First-principles data

Compound & System & Functional & Remark & Arrhenius activation energy of the reaction from the adsorbed state (250 °C) [eV] & Log10 of the prefactor of the reaction from the adsorbed state in s⁻¹ (250 °C) & Log10 of the rate constant of the reaction from the adsorbed state in s⁻¹ (250 °C) & Log10 of the reverse rate constant in s⁻¹ (250 °C) & Arrhenius activation energy of desorption of the gaseous product (250 °C) [eV] & Log10 of the prefactor of desorption of the gaseous product in s⁻¹ (250 °C) \\
\hline
amorphous HfO$_{2}$ with 6.7×10¹⁴ OH/cm² & reaction O-H* + InMe3 → O-InMe2* + CH4 (InMe3 = trimethylindium) at a full inhibitor layer of aniline (bound by aniline + OH* → C6H6N* + H2O; 4.2 per nm²), less one molecule per cell,, 1.19 nm² cell, gas at 10 Pa & transition-state theory on r2SCAN+rVV10 & not checked against measurements; one patch of a glass that a learned potential made; with estimated vibrations & 0.27 & 9.6 & 7.0 & -5.6 & 0.08 & 12.9 \\